Computed values

We ran TASK on r²SCAN geometries on MgZnO₂:Hf (Pmc2₁, No. 26) with Hf substituting for 3.12% of the Mg (6.6×10²⁰ cm⁻³) (ordered alloy supercell, periodic charge-neutral doping, pristine r2SCAN lattice constants, SOC not included) (remark: not checked against measurements) and found that its Ω_cell × rms electron–dopant matrix element Mkk′ for k and k′ 0.56 Å⁻¹ apart at 0.78 eV from the band edge is 130 eV Å³. We ran DD-r²SCAN on substitutional C on the O site in monoclinic zirconia (P2₁/c) (on O bonded to 3 Zr at 2.09 Å on average, magnetization 2 μB per cell at charge +2 and 1 μB per cell at charge +1, not the lowest-energy form at charge +2) (remark: one charge is never the lowest (negative U); such barriers missed their lab check, and real ones can be far lower) and found that its classical electron capture barrier at charge +2 from the configuration coordinate diagram is 1.06 eV and its non-radiative electron-capture barrier by Marcus theory, starting from charge state +2 is 0.83 eV. When the bcc Mo Σ7(321)[1̄11] symmetric tilt GB with Zn solute (solute in place of Mo, solute density per area 2.69 nm⁻²) is calculated with LAK + Landauer transport (remark: the same calculation in r2SCAN missed its lab check on pure metals' clean boundaries; may not be converged), the segregation-induced change in GB specific resistance is 0.295 fΩ m², the specific resistance is 1.10 fΩ m², the mean electron reflection probability is 55.7 % and the Landauer conductance per unit area is 0.5076 ×10¹⁵ S/m². We ran B2GP-PLYP-D3(BJ)//ωB97X-D3(BJ) on the gas-phase ion-pair formation e⁻ + Cu(acac)(C2Me2) → Cu(acac)⁻ + MeC≡CMe⁺ + e⁻ (C2Me2: 2-butyne, acac: acetylacetonato) (remark: not checked against measurements) and found that its reaction threshold energy from thermochemistry at 0 K is 10.84 eV. We ran PBEsol at r²SCAN's lattice on substitutional Si on the Ge site in alpha-quartz germanium dioxide (charge 0, C2 symmetry, local vibrational mode: the 3rd highest of 10) (remark: its lab check passed, but had no case like this; may lie within the host's longitudinal optical band) and found that its vibrational frequency in the harmonic approximation is 989 1/cm. We ran r²SCAN+rVV10 on a zero-bias junction of FE Hf₀.₅Zr₀.₅O₂(001) (Pca2_1) with Ti-terminated TiN(111) on both sides (8 cation planes thick, ordered alloy, rock-salt TiN strained to fit the film, abrupt single-domain model, polarization counted from cubic fluorite, with Hf in place of all the outermost cations at its top interface, polarized away from the top interface, planes counted from the interface that the polarization points away from) (remark: not checked against measurements; the film became distorted at an interface) and found that its mean net Bader charge on the cations of cation layer 7 is 2.54 e and its mean net Bader charge on the cations of cation layer 8 is 1.96 e. We ran r²SCAN on a defect pair of substitutional Ca on the Al site and substitutional Sc on the Al site in wurtzite aluminum nitride (P6₃mc) (net charge -1 e) and found that its average net Bader charge of 2 aluminum atoms at a distance of 4.4 Å from the defect centre is 2.40 e. When an O atom (bonded to 3 Ga; 2.65 Å from the defect) at interstitial H (charge -1; as H on metal; nearest metals Ga at 1.5 Å, Ga at 3.0 Å, Ga at 3.0 Å, Ga at 3.2 Å and Ga at 3.3 Å) in amorphous In-Ga mixed oxide with a molar In-to-Ga ratio of 1:5 is calculated with LAK on r²SCAN geometries (remark: such values missed their lab check; a learned potential made the glass; usually not the lowest form at this charge), the NQCC C_Q for ¹⁷O is 5.38 MHz. When an MFM capacitor at 0 V (ferroelectric: Pca21 Hf₀.₅Zr₀.₅O₂ (111), both electrodes: Ir (111)) (6 cation planes thick, ordered alloy, fcc Ir strained to fit the film, abrupt single-domain model, polarization counted from cubic fluorite, with 1/2 O added and 1/2 H added for each outermost cation at its top interface, polarized toward the top interface, at the interface that the polarization points toward) is calculated with r²SCAN+rVV10 (remark: not checked against measurements; the film reconstructed here), the Hf(film)–Ir(electrode) contacts per unit interface area is 13.3 per nm², the shortest Hf(film)–Ir(electrode) distance is 3.23 Å, the average Hf–Ir contact length (Hf in the film, Ir in the electrode) is 3.57 Å, the Zr(film)–Ir(electrode) contacts per unit interface area is 11.0 per nm², the shortest Zr(film)–Ir(electrode) distance is 3.45 Å and the average Zr–Ir contact length (Zr in the film, Ir in the electrode) is 3.59 Å. We ran HSE06 at r²SCAN's lattice on O on As's site next to O on As's site in zinc-blende AlAs (F-43m) (charge +2, C2v symmetry, local vibrational mode: the 3rd highest of 10 found about its light atoms, shared by the defect's O and O) (remark: further local modes may be missing) and found that its ω_harm (64-site cell, 1 k-point) is 476 1/cm. We ran LC-ωPBE-D3(BJ)/SMD//B3LYP-D4 with no outer waters on the aqueous conversion of [Zr(C9H6NO)(OH)(H2O)4]²⁺ (distorted pentagonal bipyramidal, singlet, ligand bound by 1 phenolic O and 1 ring N) to [Zr(C9H7NO)(OH)2(H2O)5]²⁺ (dodecahedral, singlet, ligand bound by 1 phenolic O, protonated at ring N) (balanced by liquid water; ligand, in any protonation state: 8-hydroxyquinolinate) (remark: not checked against measurements) and found that its ΔG⦵ at 25 °C is 27.5 kJ mol⁻¹. When interstitial N in hafnon (hafnium silicate) is calculated with HSE (remark: a lower state may be missing; this method missed its lab check on levels), the PL band width W(300 K) for electron capture by the 0 state is 0.90 eV. When a defect pair of substitutional Fe on the Ga site and substitutional Zn on the Ga site in β-gallium oxide (ground-state structure at each charge state q) is calculated with HSE (remark: not checked against measurements), the transition level ε(0/-1) measured from the VBM is 1.29 eV, the linear pressure coefficient of ε(0/-1) − E_VBM is 21 meV/GPa and the pressure coefficient of the depth of the (0/-1) charge transition level below the conduction band edge is 26 meV/GPa. We ran r²SCAN+rVV10//rev-vdW-DF2 on H₂ on Al-terminated theta-phase CuAl₂(001) with a preadsorbed hydrogen density of 21.9 × 10¹⁴ atoms/cm² (A = 1.46 nm²) (remark: the same calculation in rev-vdW-DF2 missed its lab check on clean surfaces; a stray imaginary mode, so a lower structure may lie near) and found that its chemisorption or physisorption energy (negative if bound) is -0.03 eV and its ΔΔE_ads vs. clean surface (positive = weaker binding) is 0.02 eV. When interstitial H near the interface of orthorhombic HfO2(100) on amorphous Al2O3 (3.5 Å into the amorphous Al2O3 from interface 1, bonded to 1 O at charge +1, bonded to 2 Al at charge -1) is calculated with r²SCAN (remark: one site in one model; a metastable level in HSE06; its depth differs with its charge; the same calculation in HSE06 missed its lab check), the E(+1/0) − Ev, orthorhombic HfO₂ is 4.76 eV. When a P vacancy near the Al₂O₃/In-terminated InP(001) interface (1.9 Å into the InP from interface 2, the lower cation-terminated (001) face of InP against Al2O3, at a site bonded to 4 In) is calculated with TASK (remark: one site in one model; includes a wider rearrangement of the stack; the same calculation in HSE06 missed its lab check), the effective electron correlation energy, U_eff, of the defect in charge state -1 is -0.42 eV. We ran r²SCAN+rVV10 on the removal of one surface atom as Rh(g) on initially unpassivated rhodium (111) surface with nitrogen adsorbed to an areal density of 8.0 atoms/nm² (cell area 0.75 nm²) (remark: not checked against measurements; an upper bound; r2SCAN+rVV10's magnetism here may be an artefact) and found that its energy required for removal at the least strongly held site found, any ligands being taken from the surface is 6.91 eV. When an O atom (bonded to 1 In, 1 Ga and 1 Zn; 3.54 Å from the defect) at interstitial H (charge -1; as H on metal; nearest metals Ga at 1.8 Å, In at 1.9 Å, Ga at 2.6 Å, In at 2.8 Å and Zn at 3.5 Å) in amorphous InGaZnO₄ quenched at 3 K/ps is calculated with LAK on r²SCAN geometries (remark: such values missed their lab check; a learned potential made the glass; usually not the lowest form at this charge; includes a lasting rearrangement of the glass), the NQCC C_Q for ¹⁷O is 4.84 MHz. When the recoil ejection of Br from the surface of bare p(2×2) buckled-dimer (100) surface of silicon modified by adding 3.4 bromine atoms per square nanometer (primary knock-on atom Br in the topmost position, 1 Br–Si bond to the slab, directed along the normal toward vacuum, 1.18 nm² cell, 0 K) is calculated with r²SCAN (remark: this method missed its lab check on differences between elements' cohesive energies), the unrelaxed removal energy of neutral Br (all atoms fixed) is 3.62 eV. We ran PBE0-D3(BJ)/SMD//B3LYP-D4 with no outer waters on the aqueous conversion of [Hf(H2P2O7)(OH)2(H2O)4] (capped trigonal prismatic, singlet, ligand bound by 1 phosphoryl O, protonated at phosphoryl O ×2) to [Hf(HP2O7)(OH)(H2O)3] (pentagonal bipyramidal, singlet, ligand bound by 3 phosphoryl O, protonated at phosphoryl O) (balanced by liquid water; ligand, in any protonation state: pyrophosphate) (remark: not checked against measurements) and found that its ΔG⦵ at 25 °C is -12.1 kJ mol⁻¹. We ran LAK ΔSCF on r²SCAN geometries on an In atom (neighbours O at 2.01, 2.10, 2.11 and 2.21 Å; H at 1.75 Å; nearest metal In at 3.16 Å; 1.75 Å from the defect) at an O vacancy holding two H (charge 0; as two H on metals; the missing O was bonded to 3 In and 1 Ga; nearest metals In at 2.1 Å, Ga at 2.2 Å, In at 2.4 Å, In at 2.4 Å and Ga at 3.7 Å) in amorphous indium gallium zinc oxide with an atomic ratio of In:Ga:Zn = 3:2:1 (remark: not checked against measurements; a learned potential made the glass) and found that its In 3d XPS binding energy shift vs. the mean over In atoms in the defect-free film is -0.78 eV. We ran r²SCAN+rVV10 on the band of the antisymmetric deformation of CH3 bonded to Si (6 modes per cell) at the reacting site after the step N-H* + SiMe3(NMe2) → N-SiMe3* + HNMe2 on aminated monoclinic HfO₂(001) covered with bridging NH₂ (3.8 per nm²) and bridging OH (3.8 per nm²) (simulation cell of 1.1 nm²) (remark: such values missed their lab check in r2SCAN+rVV10; the product may have lower forms) and found that its mean harmonic wavenumber weighted by IR intensity is 1458 1/cm and its harmonic vibrational frequency upon H-to-D isotopic substitution is 1052 1/cm. When an O atom (bonded to 2 In and 2 Zn; 3.61 Å from the defect) at an O vacancy holding two H (charge +2; as one H on metal and a hydroxyl; the missing O was bonded to 1 In, 1 Ga and 1 Zn; nearest metals Ga at 1.7 Å, In at 2.3 Å, Zn at 2.4 Å, In at 3.3 Å and Zn at 3.4 Å) in amorphous indium gallium zinc oxide with an atomic ratio of In:Ga:Zn = 2:1:2 is calculated with LAK on r²SCAN geometries (remark: such values missed their lab check; a learned potential made the glass), the NQCC C_Q for ¹⁷O is -1.63 MHz. We ran RPBE on S diffusion along the coincidence interface of Ir(111) with Ti-terminated TiN(111) (matched at 16:13 surface cells, rotated by 13.9°, TiN strained by 0.8% and 0.8%) (remark: the same calculation in r2SCAN missed its lab check; an idealized interface) and found that its migration barrier of the S_Ir–V_Ir complex in the [1̄01] direction is 3.08 eV, its migration barrier of the S_Ir–V_Ir complex in the [12̄1] direction is 3.08 eV, its barrier to sulfur migration by an interstitial or interstitialcy mechanism along [1̄01] is 2.22 eV and its barrier to sulfur migration by an interstitial or interstitialcy mechanism along [12̄1] is 2.22 eV. When the reaction Ni(iPr-amd)2* → Ni(iPr-amd)* + iPr-amd* on Al/Ni-terminated NiAl(110) precovered with 3.0 C2H5 per nm² (1.64 nm² cell, iPr-amd: N,N'-diisopropylacetamidinate) is calculated with RPBE//rev-vdW-DF2 (remark: the surface itself rearranges; DFT didn't follow the whole path; the reactant is unbound in this method, so this means little), the Ea from the adsorbed reactant is 0.24 eV. When an O atom (bonded to 3 In and 1 Ga at 1.86 to 2.38 Å) in amorphous In-Ga oxide (In:Ga = 2:1) (defect-free, quenched sample 8) is calculated with r²SCAN (remark: such values missed their lab check; a learned potential made the glass; the sign means little, as η is near 1), the NQCC C_Q for ¹⁷O is 2.24 MHz and the EFG asymmetry parameter η is 0.99. When an O vacancy with added H near the interface of Al2O3 on In-terminated InAs(001) (0.4 Å into the amorphous Al2O3 from interface 1, the upper cation-terminated (001) face of InAs against Al2O3) is calculated with r²SCAN (remark: one site in one model; includes a wider rearrangement of the stack; a lower structure may be missing; not checked against measurements), the binding energy of H relative to an interstitial H 4.5 Å into the amorphous Al₂O₃, EF at the valence-band maximum of InAs (positive = bound) is -0.77 eV, the hydrogen binding energy relative to the interstitial 4.5 Å inside amorphous Al₂O₃, with the Fermi level at the middle of the InAs band gap (positive if bound) is -0.77 eV and the binding energy of H relative to an interstitial H 4.5 Å into the amorphous Al₂O₃, EF at the conduction-band minimum of InAs (positive = bound) is -0.77 eV. We ran r²SCAN on interstitial Ti in cubic yttrium oxide (Ia3̄) (in the most stable geometry along its diffusion pathway) (remark: depends on the cell's size; not checked against measurements) and found that its minimum eigenvalue of the elastic dipole tensor P(q = +4), electron chemical potential at the VBM (positive for a defect that expands the host) is 19.6 eV, its intermediate principal double-force moment of the defect (elastic dipole, positive = expansive), charge +4, Fermi level at the top of the valence band is 19.6 eV and its maximum principal elastic dipole, charge +4, EF − E_VBM = 0 (positive for expansion) is 21.4 eV. When Sb on 1L 1T-PtSe₂ (one adsorbed atom) is calculated with r²SCAN+rVV10, the shortest interatomic distance to Se at the equilibrium adsorption site (lowest in energy) is 2.54 Å, the adatom z coordinate at its ground-state site, with the clean surface's topmost atom at z = 0 is 1.35 Å, the Bader charge at the lowest-energy site is 0.63 e and the absolute Hirshfeld spin moment of the adatom at its most stable site is 0.53 μB. We ran DD-PBE0 on HSE06 geometries on a defect pair of substitutional Al on the Hf site and interstitial H in HZO (Pc) (polar orthorhombic phase, Hf and Zr in alternate (001) planes, charge -1, spin 1/2, about C1 symmetry, nucleus: H with 1 O at 0.98 Å and 1 Zr at 2.46 Å, part of the defect, 3.0 Å from the atom with the most spin) (remark: this charge is never the stable one) and found that its isotropic ¹H HFCC a_iso is 3.90 MHz, its axial component b of the ¹H hyperfine tensor (with A∥ = a + 2b) is 1.62 MHz and its atomic spin population (Voronoi partitioning) is 0.003 electrons. When a vacancy of O next to interstitial H in hexagonal La2O3 (P-3m1) (charge -3, spin 1, on the O site with 4 La at a mean 2.39 Å, about C3v symmetry, nucleus: La with 7 O at 2.36 to 2.87 Å and 1 H at 2.38 Å, 3.76 Å from the atom with the most spin) is calculated with r²SCAN on HSE06 geometries (remark: hardly checked against measurements for such a metal; not fully relaxed; the orbital term is left out, and may be large; the isotropic part lacks core polarization), the ¹³⁹La isotropic hyperfine coupling constant is -9.36 MHz and the anisotropic ¹³⁹La hyperfine coupling constant b (A∥ = a + 2b) is -0.30 MHz. When a defect pair of substitutional Ag on the Zn site and substitutional N on the O site in B4 zinc oxide (charge -1, spin 1/2, about C3v symmetry, nucleus: O with 3 Zn at 1.92 to 1.93 Å and 1 Ag at 2.25 Å, 3.59 Å from the atom with the most spin, mean of 3 alike) is calculated with PBEsol on HSE06 geometries, the Fermi contact hyperfine coupling a_iso of ¹⁷O is -6.42 MHz, the axial component of the ¹⁷O hyperfine tensor, (A∥ − A_iso)/2 is -6.34 MHz, the e²qQ/h for ¹⁷O is 1.36 MHz and the atomic spin population (Voronoi partitioning) is 0.039 electrons.